Simulation summary

Formula & System & Theory & Remark & Result \\
\hline
amorphous oxide with a metal composition of In:Ga:Zn = 1:3:2 & Ga atom (bonded to 4 O; 3.29 Å from the defect) at an O vacancy holding two H (charge 0; as two H on metals; the missing O was bonded to 1 In, 1 Ga and 2 Zn; nearest metals Zn at 1.7 Å, Ga at 1.9 Å, Zn at 2.3 Å, In at 2.4 Å and Zn at 3.5 Å) & HSE06 on r²SCAN geometries & such values missed their lab check; a learned potential made the glass & quadrupole coupling C_Q of ⁷¹Ga 8.7 MHz \\
a-InGaZnO₄ at a low density of 5.53 g/cm³ & Ga atom (bonded to 4 O at 1.80 to 1.93 Å), undefected host, quenched structure no. 7 & HSE06 on r²SCAN geometries & such values missed their lab check; a learned potential made the glass & quadrupole coupling C_Q of ⁷¹Ga 17.7 MHz \\
amorphous oxide with a metal composition of In:Ga:Zn = 1:2:1 & Ga atom (bonded to 4 O; 3.20 Å from the defect) at an O vacancy (charge +2; the missing O was bonded to 1 In and 2 Ga; nearest metals Ga at 2.1 Å, In at 2.4 Å, Ga at 2.5 Å, Ga at 3.2 Å and Ga at 3.4 Å) & LAK on r²SCAN geometries & such values missed their lab check; a learned potential made the glass & quadrupole coupling C_Q of ⁷¹Ga 18.0 MHz \\
In-Ga-O in the amorphous phase (In:Ga at. ratio 3:1) & Ga atom (bonded to 5 O; 3.20 Å from the defect) at interstitial H (charge +1; as a hydroxyl; nearest metals In at 2.4 Å, Ga at 2.6 Å, In at 2.7 Å, In at 2.9 Å and Ga at 3.2 Å) & LAK on r²SCAN geometries & such values missed their lab check; a learned potential made the glass & quadrupole coupling C_Q of ⁷¹Ga 23.4 MHz \\
In-Ga-O in the amorphous phase (In:Ga at. ratio 1:5) & Ga atom (bonded to 4 O at 1.83 to 1.86 Å) (the highest in coupling of 3 such), undefected host, quenched structure no. 2 & HSE06 on r²SCAN geometries & such values missed their lab check; a learned potential made the glass & quadrupole coupling C_Q of ⁷¹Ga 22.1 MHz \\
amorphous Ga-Zn oxide (Ga:Zn = 5:1) & Ga atom (bonded to 4 O; 3.66 Å from the defect) at an O vacancy holding one H (charge -1; as H on metal; the missing O was bonded to 2 Ga and 1 Zn; nearest metals Ga at 1.2 Å, Ga at 1.8 Å, Zn at 2.5 Å, Ga at 3.3 Å and Ga at 3.3 Å) & HSE06 on r²SCAN geometries & such values missed their lab check; a learned potential made the glass; metals trap two of the electrons, and in HSE06 such forms are almost never as stable as charge +1 & quadrupole coupling C_Q of ⁷¹Ga 16.4 MHz \\
amorphous Ga₂O₃ & Ga atom (bonded to 5 O; 3.36 Å from the defect) at interstitial H (charge -1; as H on metal; nearest metals Ga at 1.5 Å, Ga at 2.7 Å, Ga at 2.9 Å, Ga at 3.1 Å and Ga at 3.4 Å) & DFT-r2SCAN & such values missed their lab check; a learned potential made the glass; usually not the lowest form at this charge & quadrupole coupling C_Q of ⁷¹Ga -10.8 MHz; field-gradient asymmetry η 0.88 \\
amorphous oxide with a metal composition of In:Ga:Zn = 2:1:1 & Ga atom (bonded to 4 O; 3.21 Å from the defect) at interstitial H (charge +1; as a hydroxyl; nearest metals In at 2.6 Å, In at 2.7 Å, In at 2.7 Å, Zn at 2.8 Å and Ga at 3.2 Å) & LAK on r²SCAN geometries & such values missed their lab check; a learned potential made the glass; the sign means little, as η is near 1 & quadrupole coupling C_Q of ⁷¹Ga 16.1 MHz \\
amorphous oxide with a metal composition of In:Ga:Zn = 1:4:1 & Ga atom (bonded to 4 O; 3.38 Å from the defect) at an O vacancy holding one H (charge +1; as H on metal; the missing O was bonded to 1 In and 2 Ga; nearest metals Zn at 2.0 Å, In at 2.3 Å, Ga at 2.7 Å, Ga at 3.1 Å and Ga at 3.4 Å) & HSE06 on r²SCAN geometries & such values missed their lab check; a learned potential made the glass; includes a lasting rearrangement of the glass & quadrupole coupling C_Q of ⁷¹Ga -10.7 MHz \\
In-Ga-O in the amorphous phase (In:Ga at. ratio 1:1) & Ga atom (bonded to 4 O; 2.55 Å from the defect) at an O vacancy (charge +2; the missing O was bonded to 1 In and 3 Ga; nearest metals In at 2.0 Å, Ga at 2.3 Å, Ga at 2.5 Å, Ga at 2.6 Å and Ga at 2.9 Å) & DFT-r2SCAN & such values missed their lab check; a learned potential made the glass; the sign means little, as η is near 1 & quadrupole coupling C_Q of ⁷¹Ga -7.9 MHz; field-gradient asymmetry η 0.99 \\
amorphous Ga-Zn oxide (Ga:Zn = 1:2) & Ga atom (bonded to 4 O at 1.82 to 1.88 Å) (the lower in coupling of 2 such), defect-free, quenched sample 2 & LAK on r²SCAN geometries & such values missed their lab check; a learned potential made the glass & quadrupole coupling C_Q of ⁷¹Ga 7.6 MHz \\